Simulation summary

Q: What does r2SCAN molecular dynamics give for the recoil ejection of HfCl from the surface of amorphous HfO2 with 2 Cl substituted for each O at 2.5 per nm², from the bare surface (19.79 eV recoil along the outward surface normal applied to HfCl as a unit, bridging ligands included, 3 Hf-O, 3 Hf-Cl and 1 Cl-Hf surface bonds, Hf 3.63 Å beneath the topmost atom, 1.19 nm² supercell, T = 0 K, single MD trajectory, fragment taken as the kicked atoms with any ligands carried along, less any that detached) (remark: may be off, as the trajectory didn't conserve energy well; a learned potential made the glass)?
A: The backward pull on the departing fragment at 130.42 fs is 1.23 eV/Å, the backward pull on the departing fragment at 163.42 fs is 3.68 eV/Å, the backward pull on the departing fragment at 211.41 fs is -2.46 eV/Å, the backward pull on the departing fragment at 256.41 fs is 2.49 eV/Å, the backward pull on the departing fragment at 315.03 fs is -3.32 eV/Å and the backward pull on the departing fragment at 361.02 fs is 0.56 eV/Å.

Q: What does rev-vdW-DF2 give for the band of the symmetric C-H stretch of CH3 bonded to Si (2 modes per cell) at the reacting site after the step O-H* + SiMe3(OMe) → O-SiMe2(OMe)* + CH4 on SiO2 (amorphous, surface OH: 4.1 nm⁻²) (cell area 1.5 nm²) (remark: not checked against measurements; one small patch, and a learned potential made the glass; the product may have lower forms)?
A: The infrared intensity I⊥ (per cell, field perpendicular to the surface plane) is 0.8 km/mol.